Calculations on LaYMo2B2N2 (space group P4mm) with PET-OMat-S (machine-learned potential) yield an elastic modulus C44 of 83.56 GPa and a Poisson's ratio ν_H in the Hill approximation of 0.308.
With PET-OMat-S (machine-learned potential), we obtain for NbPt2Zn3 (space group P4/mmm) an elastic modulus C44 of 85.00 GPa, a Poisson's ratio ν_H in the Hill approximation of 0.342, a longitudinal acoustic velocity (polycrystalline average) of 4.262 km s⁻¹, a transverse sound velocity v_t of the polycrystalline aggregate of 2.090 km s⁻¹ and a Θ_D (elastic) of 281.8 K.
With HSE06, we obtain for Pd2PtAu (space group P4/mmm) an elastic modulus C44 of 68.63 GPa.
With SevenNet-l3i5 (machine-learned potential), we obtain for TiVW2 (space group P4/mmm) an elastic modulus C44 of 51.77 GPa, a Poisson's ratio ν_H in the Hill approximation of 0.389, a longitudinal acoustic velocity (polycrystalline average) of 4.644 km s⁻¹, a transverse sound velocity v_t of the polycrystalline aggregate of 1.976 km s⁻¹ and a Θ_D (elastic) of 266.8 K.
With PET-OMat-S (machine-learned potential), we obtain for HfTa2Nb3N6 (space group P-6m2) an elastic modulus C44 of 161.2 GPa, a Poisson's ratio ν_H in the Hill approximation of 0.279, a longitudinal acoustic velocity (polycrystalline average) of 6.935 km s⁻¹, a transverse sound velocity v_t of the polycrystalline aggregate of 3.841 km s⁻¹ and a Θ_D (elastic) of 573.4 K.
Calculations on Zr4SnC2As (space group P-6m2) with PBEsol yield an elastic modulus C44 of 115.6 GPa, a Poisson's ratio ν_H in the Hill approximation of 0.237, a longitudinal acoustic velocity (polycrystalline average) of 6.276 km s⁻¹, a transverse sound velocity v_t of the polycrystalline aggregate of 3.683 km s⁻¹ and a Θ_D (elastic) of 474.5 K.
With PET-MAD-S 1.6 (machine-learned potential), we obtain for In2B5N6P (space group R3m) an elastic modulus C44 of 78.07 GPa, a Poisson's ratio ν_H in the Hill approximation of 0.397, a longitudinal acoustic velocity (polycrystalline average) of 7.303 km s⁻¹, a transverse sound velocity v_t of the polycrystalline aggregate of 3.020 km s⁻¹ and a Θ_D (elastic) of 485.1 K.
With PET-MAD-S 1.6 (machine-learned potential), we obtain for Y2TeS (space group R3m) an elastic modulus C44 of 58.18 GPa, a Poisson's ratio ν_H in the Hill approximation of 0.246, a longitudinal acoustic velocity (polycrystalline average) of 4.859 km s⁻¹, a transverse sound velocity v_t of the polycrystalline aggregate of 2.821 km s⁻¹ and a Θ_D (elastic) of 318.4 K.
Calculations on In3Ga2As2Bi3 (space group R3m) with PBEsol yield an elastic modulus C44 of 17.20 GPa, a Poisson's ratio ν_H in the Hill approximation of 0.317, a longitudinal acoustic velocity (polycrystalline average) of 3.224 km s⁻¹, a transverse sound velocity v_t of the polycrystalline aggregate of 1.669 km s⁻¹ and a Θ_D (elastic) of 176.2 K.
Calculations on ZrCoGe2Si2 (space group R3m) with SevenNet-l3i5 (machine-learned potential) yield an elastic modulus C44 of 59.16 GPa, a Poisson's ratio ν_H in the Hill approximation of 0.359, a longitudinal acoustic velocity (polycrystalline average) of 5.543 km s⁻¹, a transverse sound velocity v_t of the polycrystalline aggregate of 2.599 km s⁻¹ and a Θ_D (elastic) of 340.1 K.
With PET-OMAD-S+D3(BJ) (machine-learned potential), we obtain for GeGaAsTe (space group P3m1) (remark: doubtful: it relaxed to a cell whose proportions differ from the given one's by over 8%) an elastic modulus C44 of 27.98 GPa and a Poisson's ratio ν_H in the Hill approximation of 0.258.
With PBEsol, we obtain for Ca2AuGa (space group Fm-3m) an elastic modulus C44 of 37.97 GPa, a direction-averaged Drude plasma frequency of 6.366 eV, a ρ × λ (directional average) of 10.06 10⁻¹⁶ Ω m², a Poisson's ratio ν_H in the Hill approximation of 0.294, a longitudinal acoustic velocity (polycrystalline average) of 3.631 km s⁻¹ and a transverse sound velocity v_t of the polycrystalline aggregate of 1.962 km s⁻¹.
With PET-OMAD-S (machine-learned potential), we obtain for MgGa2PbN4 (space group I-42m) an elastic modulus C44 of 89.40 GPa, a Poisson's ratio ν_H in the Hill approximation of 0.295, a longitudinal acoustic velocity (polycrystalline average) of 5.805 km s⁻¹, a transverse sound velocity v_t of the polycrystalline aggregate of 3.128 km s⁻¹ and a Θ_D (elastic) of 441.1 K.
Calculations on Cd7S5Te2 (space group R3m) with PET-MAD-S 1.6 (machine-learned potential) yield an elastic modulus C44 of 13.61 GPa, a Poisson's ratio ν_H in the Hill approximation of 0.362, a longitudinal acoustic velocity (polycrystalline average) of 3.780 km s⁻¹, a transverse sound velocity v_t of the polycrystalline aggregate of 1.756 km s⁻¹ and a Θ_D (elastic) of 194.1 K.
Calculations on SrCuSn2Si (space group I4mm) with PET-OMat-S (machine-learned potential) yield an elastic modulus C44 of 31.14 GPa, a Poisson's ratio ν_H in the Hill approximation of 0.345, a longitudinal acoustic velocity (polycrystalline average) of 3.733 km s⁻¹, a transverse sound velocity v_t of the polycrystalline aggregate of 1.815 km s⁻¹ and a Θ_D (elastic) of 211.7 K.
Calculations on Mg6TiO8 (space group Fm-3m) with LDA yield an elastic modulus C44 of 126.0 GPa, a Poisson's ratio ν_H in the Hill approximation of 0.208, a longitudinal acoustic velocity (polycrystalline average) of 9.009 km s⁻¹, a transverse sound velocity v_t of the polycrystalline aggregate of 5.467 km s⁻¹ and a Θ_D (elastic) of 845.2 K.
Calculations on InAl3N2As2 (space group P3m1) with PET-OMAD-S (machine-learned potential) yield an elastic modulus C44 of 25.53 GPa, a Poisson's ratio ν_H in the Hill approximation of 0.364, an estimated Vickers hardness (empirical correlation) of 4.246 GPa, a longitudinal acoustic velocity (polycrystalline average) of 5.439 km s⁻¹, a transverse sound velocity v_t of the polycrystalline aggregate of 2.514 km s⁻¹ and a Θ_D (elastic) of 325.2 K.
With SevenNet-0 (machine-learned potential), we obtain for Mg2LaNbO6 (space group R3) an elastic modulus C44 of 47.87 GPa, a Poisson's ratio ν_H in the Hill approximation of 0.300, a longitudinal acoustic velocity (polycrystalline average) of 6.034 km s⁻¹, a transverse sound velocity v_t of the polycrystalline aggregate of 3.226 km s⁻¹ and a Θ_D (elastic) of 462.1 K.
With SevenNet-l3i5 (machine-learned potential), we obtain for SrPtZnAl2 (space group I4mm) an elastic modulus C44 of 23.70 GPa, a Poisson's ratio ν_H in the Hill approximation of 0.361, a longitudinal acoustic velocity (polycrystalline average) of 3.821 km s⁻¹, a transverse sound velocity v_t of the polycrystalline aggregate of 1.783 km s⁻¹ and a Θ_D (elastic) of 216.9 K.
With PET-OMAD-S (machine-learned potential), we obtain for RhNiSi4 (space group R-3m) an elastic modulus C44 of 48.07 GPa, a Poisson's ratio ν_H in the Hill approximation of 0.372, a longitudinal acoustic velocity (polycrystalline average) of 6.329 km s⁻¹, a transverse sound velocity v_t of the polycrystalline aggregate of 2.854 km s⁻¹ and a Θ_D (elastic) of 397.7 K.
With SevenNet-l3i5 (machine-learned potential), we obtain for LiNiTe2 (space group R-3m) an elastic modulus C44 of 14.38 GPa, a Poisson's ratio ν_H in the Hill approximation of 0.344, a longitudinal acoustic velocity (polycrystalline average) of 3.102 km s⁻¹, a transverse sound velocity v_t of the polycrystalline aggregate of 1.512 km s⁻¹ and a Θ_D (elastic) of 180.4 K.
Calculations on AgCN (space group P6mm) with rVV10 (remark: doubtful: it relaxed to a cell whose proportions differ from the given one's by over 8%) yield an elastic modulus C44 of -0.08 GPa.
With MACE-MPA-0 (machine-learned potential), we obtain for CsRbK2CdAs2 (space group R3m) an elastic modulus C44 of 4.41 GPa, a Poisson's ratio ν_H in the Hill approximation of 0.320, a longitudinal acoustic velocity (polycrystalline average) of 2.531 km s⁻¹, a transverse sound velocity v_t of the polycrystalline aggregate of 1.303 km s⁻¹ and a Θ_D (elastic) of 123.4 K.
With GFN1-xTB (tight binding), we obtain for In2Ga3P4As (space group R3m) an elastic modulus C44 of 25.25 GPa, a Poisson's ratio ν_H in the Hill approximation of 0.314, an estimated Vickers hardness (empirical correlation) of 4.340 GPa, a longitudinal acoustic velocity (polycrystalline average) of 4.889 km s⁻¹, a transverse sound velocity v_t of the polycrystalline aggregate of 2.547 km s⁻¹ and a Θ_D (elastic) of 294.6 K.
With SevenNet-l3i5+D3(BJ) (machine-learned potential), we obtain for RbN3 (space group P4/mmm) an elastic modulus C44 of 2.87 GPa and a Poisson's ratio ν_H in the Hill approximation of 0.357.
With PET-OMat-S (machine-learned potential), we obtain for YNiBi (space group P63/mmc) an elastic modulus C44 of 40.43 GPa, a Poisson's ratio ν_H in the Hill approximation of 0.370, a longitudinal acoustic velocity (polycrystalline average) of 3.456 km s⁻¹, a transverse sound velocity v_t of the polycrystalline aggregate of 1.569 km s⁻¹ and a Θ_D (elastic) of 186.9 K.
With MACE-MPA-0 (machine-learned potential), we obtain for Ti2CP (space group P63/mmc) an elastic modulus C44 of 161.6 GPa, a Poisson's ratio ν_H in the Hill approximation of 0.243, a longitudinal acoustic velocity (polycrystalline average) of 8.802 km s⁻¹, a transverse sound velocity v_t of the polycrystalline aggregate of 5.129 km s⁻¹ and a Θ_D (elastic) of 729.8 K.
With MACE-MPA-0 (machine-learned potential), we obtain for BaIrPdO6 (space group P312) an elastic modulus C44 of 25.98 GPa, a Poisson's ratio ν_H in the Hill approximation of 0.354, a longitudinal acoustic velocity (polycrystalline average) of 4.423 km s⁻¹, a transverse sound velocity v_t of the polycrystalline aggregate of 2.103 km s⁻¹ and a Θ_D (elastic) of 280.5 K.
With PET-MAD-S 1.6 (machine-learned potential), we obtain for Ba3Ga2O6 (space group I4/mmm) an elastic modulus C44 of 49.73 GPa, a Poisson's ratio ν_H in the Hill approximation of 0.292, a longitudinal acoustic velocity (polycrystalline average) of 5.207 km s⁻¹, a transverse sound velocity v_t of the polycrystalline aggregate of 2.822 km s⁻¹ and a Θ_D (elastic) of 376.4 K.
With PET-OMat-S (machine-learned potential), we obtain for CuHg2GaS4 (space group I-4) an elastic modulus C44 of 34.30 GPa, a Poisson's ratio ν_H in the Hill approximation of 0.324, a longitudinal acoustic velocity (polycrystalline average) of 3.904 km s⁻¹, a transverse sound velocity v_t of the polycrystalline aggregate of 1.994 km s⁻¹ and a Θ_D (elastic) of 235.0 K.
Calculations on Cd5Hg3Se4Te4 (space group R3m) with Stillinger-Weber (force field) yield an elastic modulus C44 of 18.82 GPa, a Poisson's ratio ν_H in the Hill approximation of 0.307, a longitudinal acoustic velocity (polycrystalline average) of 3.337 km s⁻¹, a transverse sound velocity v_t of the polycrystalline aggregate of 1.759 km s⁻¹ and a Θ_D (elastic) of 186.8 K.
With PET-OMat-S (machine-learned potential), we obtain for Ag2Al7 (space group P-31m) an elastic modulus C44 of 25.37 GPa, a Poisson's ratio ν_H in the Hill approximation of 0.368, a longitudinal acoustic velocity (polycrystalline average) of 4.952 km s⁻¹, a transverse sound velocity v_t of the polycrystalline aggregate of 2.262 km s⁻¹ and a Θ_D (elastic) of 297.1 K.